DFT results

SiCl4* → SiCl3* + Cl* on Mo(111) / r²SCAN+rVV10//rev-vdW-DF2 (remark: the same calculation in rev-vdW-DF2 missed its lab check; it probably has a faster way to split; no saddle, as the path falls straight to the products; a reactant or product has no intact minimum; further bonds break past the saddle) / energy of the proposed path's top relative to the gas-phase reactant -3.01 eV